Calculated properties

crystal  functional  remark  theoretical band gap excluding tail states [eV]
a-As13Sb20Se67  DFT-HSE06  a learned potential made the glass; the network and its density may be an artifact of the potential  2.074